## Si: silicon with 1 C and 2 Si added, structure 416a2b
r²SCAN results
ΔE vs. initial structure: -0.51 eV

## SiC: 4H-SiC with 3 C removed, structure 5b2ef3
PBEsol results
ΔE vs. initial structure: 0.99 eV

## HfO2: polar orthorhombic HfO2 with 1 C and 3 Si added, and 3 Hf removed, structure 9a39f1
r²SCAN results
ΔE vs. initial structure: -0.29 eV

## In2O3: In2O3 with 3 O and 1 H added, in charge state −1, structure b05f86
PBEsol results
ΔE vs. initial structure: -0.30 eV

## SiO2: α-quartz with 1 F and 2 H added, in charge state −1, structure c30a23
PBEsol results
ΔE vs. initial structure: -1.24 eV

## Al2O3: α-Al2O3 with 4 N added and 2 O removed, in charge state −2, structure 2a3b9c
r²SCAN results
ΔE vs. initial structure: -0.71 eV

## TiN: the TiN(001) surface with 1 O and 2 H added, and 1 Ti removed, structure be2792
PBEsol results
ΔE vs. initial structure: -0.77 eV

## MoSe2: monolayer MoSe2 with 1 C, 1 O and 1 H added, and 1 Se removed, structure 7bbc71
PBEsol results
ΔE vs. initial structure: 1.73 eV

## AlN: AlN with 1 C, 1 Sc and 3 H added, and 1 Al removed, structure 201cbb
r²SCAN results
ΔE vs. initial structure: -0.64 eV

## Ge: the Ge(001) surface with 3 O and 2 H added, structure 59e8cd
PBEsol results
ΔE vs. initial structure: 0.19 eV

## Ru: the Ru(0001) surface with 3 C and 1 O added, structure 9dfb0c
PBEsol results
ΔE vs. initial structure: -0.24 eV

## ZrO2: monoclinic ZrO2 with 2 O, 1 Si and 1 H added, and 1 Zr removed, in charge state −1, structure e9d1ff
PBEsol results
ΔE vs. initial structure: 0.16 eV